First-principles data

We ran PET-OMAD-S+D3(BJ) (machine-learned potential) on MgIn2SnO6 in R3 (+1% uniaxial strain along [1-100]) and found that its volume is 11.8 Å³ per atom. When HfTiAu2 in P4mm (at 7.5 GPa) is calculated with r2SCAN, the density of states within about 0.2 eV of the Fermi level is 0.467 states/eV per atom and the mean Fermi velocity is 4.736 10⁵ m/s. When TiCoPtGa in I-4m2 (at 4 GPa) is calculated with PET-OMat-S (machine-learned potential) (remark: without LO-TO splitting), the highest zone-center phonon is 276 cm⁻¹. When TaMoNb4W6 in I4/mmm is calculated with PBEsol, the density of states within about 0.4 eV of the Fermi level is 0.573 states/eV per atom, the shear modulus (Hill average) is 104.2 GPa, the Young's modulus (Hill average) is 276.0 GPa, the highest zone-centre vibration of the computed cell is 258.4 cm⁻¹, the energy of mixing from TaNb2W3 and MoNb2W3 in the P4/mmm structure is -0.825 meV/atom and the Poisson's ratio (Hill average) is 0.324. When L12 MnPt3 in Pm-3m is calculated with HLE17, the magnetic moment is 1.24 μB per atom. Experiment gives it a saturation moment per atom of 1.03 μB (Cu3Au type, 77 K). We ran MACE-MPA-0 (machine-learned potential) on CrB-type yttrium monosilicide in Cmcm (+3% biaxial strain in the (100) plane, other dimensions held) (remark: without LO-TO splitting) and found that its highest zone-center phonon is 257 cm⁻¹. We ran PET-OMAD-S (machine-learned potential) on LiHfPtIn in F-43m and found that its shear modulus (Hill average) is 60.73 GPa, its Young's modulus (Hill average) is 158.3 GPa, its elastic constant C11 is 178.1 GPa, its elastic constant C12 is 112.4 GPa, its elastic constant C44 is 91.57 GPa and its Poisson's ratio (Hill average) is 0.303. We ran r2SCAN on Au3CuAg2 in C2/m (+3% uniaxial strain along [010], other dimensions held) and found that its density of states within about 0.2 eV of the Fermi level is 0.272 states/eV per atom, its energy relative to the unstrained cell is 6.455 meV/atom and its uniaxial stress, positive in tension is 4.081 GPa. We ran PBEsol on K2TlAsCl6 in R3 (+1.6% biaxial strain in the (11-20) plane) and found that its energy relative to the unstrained cell is 1.000 meV/atom and its mean in-plane stress, positive in tension is 0.322 GPa. When Ge3S2Se in P4/mmm is calculated with PBEsol, the lowest optical phonon at the zone centre (negative if imaginary) is -102.8 cm⁻¹. We ran LDA on CaGa3Al4 in P4/mmm and found that its volume is 19.0 Å³ per atom. We ran LDA on Sc2Au2CuAg in I4/mmm and found that its density of states within about 0.4 eV of the Fermi level is 0.380 states/eV per atom.